DFT results

We ran r²SCAN+rVV10 on rhombohedral Sn₄NiPd (R3̄m, no. 166) and found that its volume is 21 A^3/atom.

When In3Ga5P2As6 (R3m) (+0.8% biaxial strain in the (0001) plane) is calculated with DFT (PBEsol), the strain energy is 1.297 meV/atom and the avg. in-plane stress (+ = tension) is 1.068 GPa.

We ran MACE-MPA-0 (machine-learned potential) on monoclinic Al₂Ga₃InSb₆ (Cm, no. 8) and found that its Voigt–Reuss–Hill shear modulus is 23.77 GPa, its E_Hill is 61.29 GPa, its highest zone-center phonon frequency of the computed cell is 292.8 cm^-1, its ΔH_mix relative to Ga₂AlSb₃ (Cm) and In₂AlSb₃ (Cm) is 4.941 meV/atom, its ν_H is 0.289 and its Vickers hardness H_V from an empirical formula is 3.589 GPa.

When orthorhombic PbHfO₄ (Cmmm, no. 65) is calculated with r2SCAN meta-GGA (remark: without LO-TO splitting), the highest optical phonon frequency at Γ is 726 cm^-1.

We ran M05-2X on hexagonal BiBa (P6̄2m, no. 189) and found that its computed lowest direct bandgap is 3.175 eV.

When rhombohedral Ca₂PI (R3̄m, no. 166) is calculated with PET-OMAD-S (machine-learned potential), the second-order elastic constant C44 is 19.06 GPa, the ν_H is 0.240, the polycrystalline longitudinal sound velocity is 4.233 km/s, the polycrystalline transverse sound velocity is 2.475 km/s and the Debye temperature Θ_D from the average sound velocity is 267.4 K.

When monoclinic Ga₂AlK₃Sb₃H₃ (Cm, no. 8) is calculated with r²SCAN+D4 (remark: doubtful: it includes the strain energy of another functional's geometry), the E_form is -0.4 eV atom⁻¹.

We ran PET-MAD-S 1.6 (machine-learned potential) on SrAlLaIn (P4mm) and found that its Voigt–Reuss–Hill shear modulus is 21.41 GPa, its E_Hill is 54.20 GPa, its second-order elastic constant C11 is 50.30 GPa, its second-order elastic constant C12 is 30.45 GPa, its second-order elastic constant C13 is 32.21 GPa and its second-order elastic constant C33 is 57.54 GPa.

When monoclinic ordered Hg₀.₅Zn₀.₅Se₀.₇₅S₀.₂₅ (C2, no. 5) is calculated with PET-OMAD-S (machine-learned potential), the E_form is -0.4 eV atom⁻¹.

We ran r²SCAN+rVV10 on 2H-tungsten ditelluride (under uniaxial strain of +2% in the [0001] direction) and found that its volume is 26 A^3/atom.

When rhombohedral GaGeSb (R3̄m, no. 166) is calculated with DFT-LDA, the density of states N(E) averaged over approximately E_F ± 0.2 eV is 0.107 states/eV per atom, the Voigt–Reuss–Hill shear modulus is 33.54 GPa, the E_Hill is 84.47 GPa, the second-order elastic constant C11 is 102.8 GPa, the second-order elastic constant C12 is 37.18 GPa and the second-order elastic constant C13 is 29.87 GPa.

We ran DFT (PBEsol) on cubic Tl₂MoNaF₆ (Fm3̄m, no. 225) (+2% biaxial strain parallel to (111), zero out-of-plane strain) and found that its magnetization M is 0.3 μ_B/atom.